First-principles data

According to PBE0@PBE, Hf1 S1 Se1 (P2/m) has a calculated band gap Eg of 1.81 eV.
According to WC, Ge1 Se1 Sn2 Te2 (P-3m1) (strained +3.6% in shear between [0001] and [1-100]) has a calculated band gap Eg of 0.00 eV.
At the DFT-PBEsol level, MgCdZn2S4 (P3m1) shows a formation energy per atom of -0.90 eV/atom.
At the PBE+U level, SrTa4V2O16 (Amm2) shows a formation energy per atom of -3.03 eV/atom.